First-principles data

Within RPBE//rev-vdW-DF2, the reaction Al(C2H5)3Cl* + RuCl(CO)3* → Al(C2H5)2Cl* + Ru(C2H5)Cl(CO)3* on Al/Ru-terminated RuAl(110) (remark: this method puts whole depositions too far uphill; a bond is so stretched that an adsorbate may be little more than its pieces; a ligand is bound by another atom than usual) is found to have an energy of reaction with all species adsorbed separately of -1.00 eV.
the decomposition of *SiH3SiH to *SiH3 and *SiH over ScSi(010) terminated by both Sc and Si (lattice constants c < a < b) was studied in optB88-vdW//rev-vdW-DF2 (remark: not checked against measurements), where its energy of reaction with all species adsorbed separately equals -0.41 eV.